Within BEEF-vdW, the (110) surface of ScIrCoGa (F-43m) (6.4 Å film) (remark: doubtful: it includes the strain energy of another functional's geometry) is found to have a surface energy per unit area of 1.72 J/m². Within r²SCAN, an arsenic substitutional on tellurium in monoclinic Y4GeBi2Te (P2/m, monoclinic) (1 in 4) is found to have a unit-cell edge length a of 7.569 angstrom, a unit cell dimension b of 4.340 angstrom, a unit-cell edge length c of 7.538 angstrom, an average of the 6 shortest interatomic distances from the doping site of 2.958 angstrom and an atomic volume change ΔΩ/Ω0 of -1.189 %. The (010) face of monoclinic SnCdPb3Te5 (Cm, monoclinic) (4.5 Å film) was studied in HISS (remark: doubtful: it includes the strain energy of another functional's geometry), where its surface energy per unit area equals 0.14 J/m². Within HSE06, a vanadium substitutional on nickel in rhombohedral NiLaO3 (1 in 8) (remark: doubtful) is found to have a net μ_spin per cell of 3 Bohr magnetons and a maximum atom-resolved spin moment of 1.647 Bohr magnetons. Within r²SCAN, tetragonal Al2Ru3Ta (P4/mmm, tetragonal) is found to have an average volume per atom of 14.2 Å³ per atom. The (010) face of monoclinic HgTi2Br4 (C2/m, monoclinic) (3.4 Å film) was studied in HISS, where its E_vac − E_CBM equals 2.49 eV. The (100) surface of Cd4HgS3Se2 (Imm2) (8.4 Å film) was studied in r²SCAN, where its E_vac − E_CBM equals 4.37 eV. Within HSE06, a niobium substitutional on tantalum in tetragonal Rh2TaMg (P4/mmm, tetragonal) (1 in 8) is found to have a density of states within about 0.4 eV of the Fermi energy of 0.357 states/eV per atom. monoclinic CdMg2O3 (P2/m, monoclinic) was studied in SevenNet-l3i5+D3(BJ) (machine-learned potential), where its average volume per atom equals 10.8 Å³ per atom. monoclinic HgAu3LiHf (Cm, monoclinic) was studied in PBEsol, where its density of states within about 0.4 eV of the Fermi energy equals 0.363 states/eV per atom, its modulus of rigidity (Hill average) equals 29.95 GPa, its Young's modulus E in the Hill approximation equals 81.99 GPa, its highest zone-center phonon frequency of the computed cell equals 391.6 cm⁻¹, its Poisson's ratio νH in the Hill approximation equals 0.369 and its polycrystalline longitudinal sound velocity equals 3.074 km/s. Ta substituting for Y in YSc4O (Cmcm) (1 in 4) was studied in r²SCAN, where its substitution energy E_sub equals 0.43 eV. A neutral zinc vacancy in hexagonal ZnMgO2 (P6_3mc, hexagonal) (32-atom cell) was studied in HSE06, where its calculated widest DOS gap near the Fermi level EF equals 2.248 eV, its calculated energy of the lowest unoccupied state relative to the highest occupied state equals 0.532 eV, its net μ_spin per cell equals 2 Bohr magnetons and its maximum atom-resolved spin moment equals 0.571 Bohr magnetons. In the lab, Mg0.5Zn0.5O (alloy) shows a band gap of 4.5 eV (film, metastable solid solution). orthorhombic TlLi2AsSe2S2 (Fmm2, orthorhombic) was studied in PBEsol, where its hole effective mass (harmonic mean over directions) equals 0.444 m_0, its modulus of rigidity (Hill average) equals 12.70 GPa, its Young's modulus E in the Hill approximation equals 33.01 GPa, its highest zone-center phonon frequency of the computed cell equals 389.2 cm⁻¹, its E_mix (ref. Li2TlAsS4 and Li2TlAsSe4, both I-42m) equals 1.981 meV/atom and its Poisson's ratio νH in the Hill approximation equals 0.299. A neutral Ge vacancy in Mo2Ru3Si3Ge2 (P2/m) (30-atom cell, from the pure elements) was studied in PET-MAD-S 1.6 (machine-learned potential), where its ΔEf equals 1.62 eV. CoTeS2 (R-3m) was studied in PBEsol, where its density of states within about 0.4 eV of the Fermi energy equals 0.472 states/eV per atom. Within LDA, a neutral Cu vacancy in ScCu2Zn10 (P-1) (26-atom cell) is found to have a density of states within about 0.4 eV of the Fermi energy of 0.379 states/eV per atom. Te substituting for Sb (site 3 of 3) in Ga3PSb2 (Pmm2) (1 in 8) was studied in r2SCAN-L (remark: doubtful: it includes the strain energy of another functional's geometry), where its substitution energy E_sub equals 0.24 eV. An aluminum substitutional on palladium in C11b PdTi2 (1 in 9) was studied in PBEsol, where its substitution energy E_sub equals 0.85 eV. Within PBEsol, the (110) face of tetragonal PtRh2Ir (P4/mmm, tetragonal) (3.8 Å film) is found to have an E_vac − EF of 5.64 eV. Within PET-OMat-S (machine-learned potential), a neutral Ge-on-Si antisite (next to 5 Pt, 2 Si and 1 Ti) in TiPt3Si3Ge (Pm) (32-atom cell, from the pure elements) is found to have a ΔEf of 0.42 eV. Within r²SCAN, Au5Ag (Amm2) (remark: doubtful) is found to have a density of states within about 0.4 eV of the Fermi energy of 0.286 states/eV per atom. Within PBEsol, V6MoMn (P4/mmm) is found to have a density of states within about 0.4 eV of the Fermi energy of 1.188 states/eV per atom. A neutral bismuth-on-antimony antisite in rhombohedral Sc2SbBi (R-3m, rhombohedral) (28-atom cell, from the pure elements) was studied in WC (remark: doubtful: it includes the strain energy of another functional's geometry), where its ΔEf equals 0.49 eV. Within HSE06, hexagonal Pb3Cu2Ti3 (P-62m, hexagonal) is found to have a density of states within about 0.4 eV of the Fermi energy of 0.485 states/eV per atom. The (100) surface of BaMg5Au2 (Immm) (10.8 Å film) was studied in r²SCAN, where its surface energy per unit area equals 0.77 J/m². orthorhombic AlIn4P4Sb (Imm2, orthorhombic) was studied in PBEsol, where its enthalpy of formation equals -0.21 eV per atom. An indium substitutional on germanium (next to 1 C) in monoclinic SnGe4C (Cm, monoclinic) (4.17% In) was studied in LAK, where its density of states within about 0.4 eV of the Fermi energy equals 0.097 states/eV per atom. The (001) face of orthorhombic InY2N (Cmcm, orthorhombic) (7.2 Å film) was studied in HSEsol (remark: doubtful: it includes the strain energy of another functional's geometry), where its surface energy per unit area equals 1.11 J/m². A (001) surface slab of NiPd4 (about 9 Å thick ({100} on the underlying cubic axes), with Li for the outermost Pd) was studied in PBEsol+SOC, where its calculated band gap Eg equals 0.00 eV. Within r²SCAN, the (11-20) face of rhombohedral Ni5Pt3 (R3m, rhombohedral) (6.6 Å film) (remark: doubtful: it includes the strain energy of another functional's geometry) is found to have a surface energy per unit area of 2.13 J/m². Within TASK, a germanium substitutional on gallium in hexagonal GaSrSi (P-6m2, hexagonal) (1 in 8) is found to have a density of states within about 0.4 eV of the Fermi energy of 0.300 states/eV per atom. Within LDA, the (010) face of barite-type KBF4 (8.2 Å film) is found to have an E_vac − E_CBM of 1.88 eV.